Simulation summary

PET-MAD-S 1.6 (machine-learned potential) gives rhombohedral ordered Cd0.5Hg0.5S (#160) a cell volume per atom of 25.8 Å3/atom.